Computed values

| crystal | space group | system | theory | remark | result |
|---|---|---|---|---|---|
| tetragonal CePdAl3 | - | (100) slab, film thickness 4.3 Å | DFT-HSE06 | doubtful: it includes the strain energy of another functional's geometry | specific surface energy 1.48 J m-2 |
| In3Ga2Te5 | I4/mmm | (110) surface, 9.1 Å film | DFT-PBEsol | - | specific surface energy 0.28 J m-2 |
| Mg2Ag3In | Cmmm | - | DFT-r2SCAN | - | near-Fermi-level density of states (DOS, window half-width ≈ 0.4 eV) 0.211 states/eV per atom |
| Ag2HgGeS2Te2 | Fmm2 | (110) slab, film thickness 12.0 Å | HSE12 | - | computed bandgap 2.11 eV |